{"formula": "RuRh3Co2", "sg": "P3m1", "case": "(11-20) surface, 4.0 Å film", "xc": "HISS", "electronic DOS in a window of about ±0.2 eV centered on the Fermi energy [states/eV per atom]": 0.193, "spin polarization around the Fermi energy [%]": 22.78, "maximum local spin moment [μB]": 2.316}
{"formula": "Ag4Au5Cu", "sg": "P2/m", "xc": "optB86b-vdW", "electronic DOS in a window of about ±0.4 eV centered on the Fermi energy [states/eV per atom]": 0.268}
{"formula": "Ti5Sb3", "sg": "P63/mcm", "case": "Hf-for-Ti substitution (8-fold site), 1 in every 20 substituted", "xc": "PBEsol", "electronic DOS in a window of about ±0.4 eV centered on the Fermi energy [states/eV per atom]": 0.995, "spin polarization around the Fermi energy [%]": 5.53, "net spin magnetic moment per cell [μB]": 3.877, "maximum local spin moment [μB]": 0.256}
{"formula": "NiCr2O4", "sg": "I41/amd", "case": "Li substituting for Ni, 1 in 4", "xc": "BEEF-vdW", "remark": "doubtful: it includes the strain energy of another functional's geometry", "energy of substitution [eV]": -3.73}
{"formula": "CsNaPbF6", "sg": "P312", "case": "neutral H interstitial defect, 27-atom simulation cell", "xc": "DD-r2SCANH", "remark": "doubtful", "calculated largest eigenvalue gap in the neighborhood of the Fermi level [eV]": 4.800}
{"formula": "Bi2Se2Te", "sg": "R3m", "case": "2D form, layer count 1", "xc": "rVV10", "remark": "doubtful", "ionization potential (IP) [eV]": 5.59}
{"formula": "CaHF", "sg": "F-43m", "xc": "PBEsol", "median optical excitation energy [eV]": 8.473, "excess enthalpy over a mechanical mixture of Fm-3m CaF2 and Fm-3m CaH2 [meV per atom]": 8.979}
{"formula": "ScRuNiSi2", "sg": "I-4m2", "case": "(100) surface, 5.8 Å film", "xc": "r²SCAN", "average nearest-neighbor distance [Å]": 2.392, "slab thickness between the outermost nuclei [Å]": 4.089, "shortest nearest-neighbor distance [Å]": 2.246}